Computed values

the gas-phase dissociative electron attachment e⁻ + BCl2(OMe) → BCl2 + OCH3⁻ by CCSD(T)//ωB97X-D3(BJ) (remark: not checked against measurements) -> thermochemical threshold at 0 K 4.32 eV
dissociative attachment process e + SiF2(OH)2 → F⁻ + SiF(OH)2 in the gas phase by r2SCAN-D4//ωB97X-D3(BJ) (remark: not checked against measurements) -> thermochemical threshold at 0 K 3.57 eV
the gas-phase dissociative electron attachment e⁻ + Mo(CO)2(PF3) → Mo(CO)2⁻ + PF3 by ωB97M-V//ωB97X-D3(BJ) (remark: not checked against measurements) -> thermochemical threshold at 0 K 1.22 eV
EI fragmentation pathway SbBr + e⁻ → Sb⁺ + Br + 2e⁻ (gas phase) by r2SCAN-D4//ωB97X-D3(BJ) (remark: not checked against measurements; an atom's spin-orbit lowering may be too small) -> thermochemical threshold at 0 K 11.63 eV